We ran r2SCAN-D4//ωB97X-D3(BJ) on the gas-phase dissociative ionization e⁻ + CoCp(py) → CoCp⁺ + pyridine + 2 e⁻ (py: pyridine) (remark: not checked against measurements) and found that its thermochemical threshold energy at 0 K is 8.54 eV.
We ran harmonic transition-state theory on optB88-vdW//rev-vdW-DF2 on SiH2I2* dissociation to SiH2I* and I* on the Co/Si-terminated CoSi(100) surface at a preadsorbed Cl coverage of 8.5 nm⁻² (1.17 nm² cell) (remark: the same calculation in rev-vdW-DF2 missed its lab check on clean surfaces' barriers; the surface itself rearranges; the layer rearranges into a higher form than its reference, and a lower one may exist; the saddle has no imaginary mode on a rigid slab; the barrier may be too low, as DFT didn't follow the whole path) and found that its log10 of the backward rate constant in s⁻¹ (300 °C, per site at unit coverages) is 4.0.
When an O atom (bonded to 2 In and 1 Ga at 1.85 to 2.16 Å) in non-crystalline In-Ga oxide of metal composition In:Ga = 2:1 (defect-free, quenched sample 6) is calculated with r2SCAN (remark: such values missed their lab check; a learned potential made the glass), the quadrupole coupling C_Q of ¹⁷O is 4.70 MHz and the field-gradient asymmetry η is 0.47.
We ran r2SCAN on HSE06 geometries on Ta on Sn's site next to Zn on Sn's site in rutile SnO2 (P42/mnm) (charge 0, spin 1/2, about Cs symmetry, nucleus: Ta with 6 O at 1.86 to 2.09 Å, part of the defect, 4.92 Å from the atom with the most spin) and found that its net spin on the atom (in its Voronoi cell) is 0.000 electrons.
When the first transition state in the aqueous cleavage of the Si-H bond of SiF3-H by acid hydrolysis with H3O⁺ (3 further explicit waters, etchant at 1 mol/L, associative path; at this point: 2 Si-O bonds form and H transfer) is calculated with ωB97M-V/SMD//B3LYP-D4, the Si-H Wiberg bond order (bond to the leaving group) is 0.83, the intrinsic atomic orbital charge on the central Si is 1.75 e and the intrinsic atomic orbital charge on the leaving H is -0.25 e.
We ran HSE06 on a Be–Ga defect pair (Be_{Si}–Ga_{Si}) in 4H-SiC (#186) (4H polytype, charge 0, spin 1/2, on the hexagonal site of Si and the hexagonal site of Si, about C1 symmetry, nucleus: Si with 4 C at 1.85 to 1.91 Å, 1.85 Å from the atom with the most spin) (remark: not fully relaxed; probably depends on the cell's size) and found that its net spin on the atom (in its Voronoi cell) is 0.002 electrons, its net s spin on the atom (in its PAW sphere) is -0.002 electrons, its net p spin on the atom (in its PAW sphere) is -0.001 electrons and its net d spin on the atom (in its PAW sphere) is 0.005 electrons.
We ran r2SCAN on CuZn (Pm-3m) (in shear on (112) along [-1-11], other stresses relaxed) and found that its volume change (at 6.6% shear strain) is 0.0 %, its volume change (at 7% shear strain) is 0.0 % and its volume change (at 10.5% shear strain) is 0.0 %.
We ran rev-vdW-DF2 on r2SCAN+rVV10 geometries on the reaction W-O + HF → W-F + H-O of one molecule with one W-O bond in amorphous WO3 (lowest found in a search over such bonds) (remark: barely checked against measurements; a learned potential made the glass; its cells are open ones, with large voids; probably about 0.2 eV too low, to judge by coupled cluster on molecules; the search is unsure in glasses with a metal; the molecule may have easier ways to react; the attacked bond doesn't fully break; a higher saddle may lie on the way) and found that its transition-state energy (relative to the free gas and the empty glass) is -0.36 eV.
When an O atom (bonded to 1 Ga and 2 Zn; 2.54 Å from the defect) at an O vacancy holding one H (charge +1; as H on metal; the missing O was bonded to 2 Ga and 1 Zn; nearest metals Ga at 1.8 Å, Ga at 1.8 Å, Zn at 2.6 Å, Zn at 3.2 Å and Ga at 3.4 Å) in amorphous mixed oxide of indium, gallium and zinc in the atomic proportions 1:3:6 is calculated with LAK on r2SCAN geometries (remark: such values missed their lab check; a learned potential made the glass), the quadrupole coupling C_Q of ¹⁷O is 3.94 MHz.
We ran HSE06 on an Ir dopant on a Zn site (Ir_{Zn}) in wurtzite ZnO (charge 0, spin 3/2, about C3v symmetry, nucleus: O with 3 Zn at 1.96 to 1.97 Å and 1 Ir at 2.15 Å, 2.15 Å from the atom with the most spin, mean of 3 alike) and found that its net p spin on the atom (in its PAW sphere) is 0.103 electrons.
We ran r2SCAN+rVV10 on the reaction Ga* + 3 F* + 2 H(Me2amd)(g) → Ga vacancy + GaF(Me2amd)2(g) + 2 HF(g) (Me2amd = N,N'-dimethylacetamidinate) at a top Ga atom (originally bonded to 6 F) on GaF3(01-12) (6-fold coordinated site) (2.01 nm² cell) (remark: this method missed its lab check on which materials etch) and found that its overall reaction energy per atom removed is 4.19 eV.
When an O dangling bond (backed by one Al) near the interface of amorphous Al2O3 on monolayer MoS2 (0.9 Å into the amorphous Al2O3 from interface 2, total charge 0, reaction: O-H + H′2 → O-H′ + HH′) is calculated with r2SCAN+rVV10 (remark: one path at one site in one model; only H's modes are counted; not checked against measurements), the zero-point correction to the forward barrier (with hydrogen) is 0.106 eV, the zero-point correction to the forward barrier (with deuterium) is 0.075 eV, the zero-point correction to the reverse barrier (with hydrogen) is 0.102 eV, the zero-point correction to the reverse barrier (with deuterium) is 0.072 eV, the zero-point correction to the reaction energy (with hydrogen) is 0.003 eV and the zero-point correction to the reaction energy (with deuterium) is 0.002 eV.
We ran rev-vdW-DF2 on the reaction Rh(EtCp)(chd)* → Rh(EtCp)* + chd* on Rh(100) (chd: 1,3-cyclohexadiene) (remark: this method puts whole depositions too far uphill) and found that its reaction energy (each species adsorbed separately) is -2.67 eV.
When a regular Si-Si bond with added NH near the interface of SiO2 on relaxed Si0.25Ge0.75(001) (0.7 Å into the Si0.25Ge0.75 from interface 2) is calculated with HSE06 (remark: one site in one model; a lower structure may be missing; not checked against measurements), the passivation reaction energy (negative if exothermic) exchanging atoms with N2 molecules and H2 molecules (Fermi level at mid-gap of Si0.25Ge0.75) is -1.24 eV and the passivation reaction energy (negative if exothermic) from NH3, releasing H2 (Fermi level at mid-gap of Si0.25Ge0.75) is -0.13 eV.
When a N–Na defect pair (N_{O}–Na_{i}) in alpha-quartz SiO2 (#154) (charge +1, spin 1/2, about C1 symmetry, nucleus: N with 2 Si at 1.72 to 1.73 Å and 1 Na at 2.43 Å, part of the defect and with the most spin) is calculated with r2SCAN on HSE06 geometries (remark: in a test radical the isotropic part was over 25% off the all-electron value), the isotropic ¹⁴N hyperfine coupling a is 49.2 MHz and the axial ¹⁴N hyperfine coupling b (A∥ = a + 2b) is 39.8 MHz.
We ran transition-state theory on rev-vdW-DF2//r2SCAN+rVV10 on the reaction CoCp(CO)2 → Co(C5H5)(CO)* + CO* (dissociative adsorption) on bare Au(111) facet (1.16 nm² cell) (remark: r2SCAN+rVV10 missed its lab check on barriers) and found that its log10 of the rate constant of crossing the barrier in s⁻¹ (from the adsorbed state, 300 °C) is 6.6 and its log10 of the rate constant of crossing the barrier in s⁻¹ (from the adsorbed state, 400 °C) is 7.7.
When an ordered monolayer of the amine C18H39N (R-NH2 → RNH2*, R = octadecyl) on bare β-Ga2O3(010) is calculated with r2SCAN+rVV10 on rev-vdW-DF2 geometries (remark: this kind of calculation missed its lab check; at one density or more, includes a rearrangement of the surface), the packing density with the lowest energy per molecule (out of 1.46, 2.91 and 4.37) is 1.46 molecules/nm².
When the homogeneous gas-phase protolytic reaction between BI2CH3 and HI producing BI3 and CH4 is calculated with r2SCAN-D4//ωB97X-D3(BJ) (remark: the same calculation in ωB97M-V missed its lab check on activation energies), the activation enthalpy at 298 K (from separated reactants, singlet path) is 100.3 kJ/mol.
We ran r2SCAN on an In atom (bonded to 5 O; 3.28 Å from the defect) at an O vacancy holding two H (charge +2; as one H on metal and a hydroxyl; the missing O was bonded to 2 Ga; nearest metals Ga at 1.8 Å, Ga at 2.0 Å, Ga at 2.7 Å, In at 3.3 Å and In at 3.5 Å) in amorphous In-Ga oxide (In:Ga = 1:2) (remark: such values missed their lab check, which had only other elements; a learned potential made the glass) and found that its quadrupole coupling C_Q of ¹¹⁵In is 263 MHz and its field-gradient asymmetry η is 0.72.
When Al on the Ru site at the coincidence interface between RuAl(110) and O-terminated α-quartz SiO2(0001) (one antisite atom per 1.26 nm², matched at 10:6 surface cells, rotated by 0°, SiO2 strained by 1.1% and -1%) is calculated with RPBE (remark: not checked against measurements; an idealized interface, with no sites tried inside the SiO2; the partner has distorted; the host has moments that may be an artifact; the interface was relaxed in a higher electronic state), the segregation energy from a substitutional site in bulk RuAl (negative if bound) (most stable site) is -2.14 eV.
We ran r2SCAN on an O atom (of a hydroxyl; neighbours Ga at 1.86 Å (which has 4 O), Zn at 2.00 Å (4 O); H at 0.975 Å; 0.97 Å from the defect) at interstitial H (charge +1; as a hydroxyl; nearest metals Ga at 2.4 Å, Zn at 2.4 Å, Ga at 2.9 Å, Zn at 3.0 Å and In at 3.3 Å) in amorphous mixed oxide of indium, gallium and zinc in the atomic proportions 2:1:2 (remark: not checked against measurements; a learned potential made the glass; without the cell's charged background, about 0.2 eV higher per unit of positive charge; with the core hole its sign may differ) and found that its initial-state O 1s binding-energy shift (relative to its element's mean in the defect-free film) is 1.23 eV and its initial-state O 1s binding-energy shift (relative to the same atom without the defect) is 1.10 eV.
We ran PBEsol ΔSCF on r2SCAN+rVV10 geometries on an N atom (bonded to 2 C and Si, and to Hf of the surface; one of 2 alike) of intact adsorbed SiH(NMe2)3 on bare monoclinic HfO2(-111) (coverage 0.76 per nm²) (remark: its lab check passed, but had no case like this) and found that its core-level N 1s binding energy (from the vacuum level of the adsorbate-free surface, calibrated to one measured line) is 404.07 eV.
We ran HSE06 on an Ag dopant on a Ge site (Ag_{Ge}) in zinc blende GeSi (ordered model, charge -1) (remark: rough, as its electronic state depends on the k-points; the force constants are rough) and found that its on-site force constant of Ag (softest direction) is 5.7 eV/Å², its on-site force constant of Ag (intermediate direction) is 10.2 eV/Å² and its on-site force constant of Ag (stiffest direction) is 10.4 eV/Å².
We ran RPBE//rev-vdW-DF2 on Mo(HBr)(NH2)Br* dissociation to Mo(NH2)Br* + HBr* on β-Mo2N(001) (Mo/N termination) and found that its activation barrier from the adsorbed reactant is 0.14 eV.